With r2SCAN with independent particles and G0W0's gap, at long wavelengths, we obtain for Sr6Ti4IrNbV12O48 in P-1 (gap: G0W0, wavelength: 589, thickness: 500) a zero-frequency IPA refractive index n(0) of 2.10 and a static birefringence Δn (IPA) of 0.053.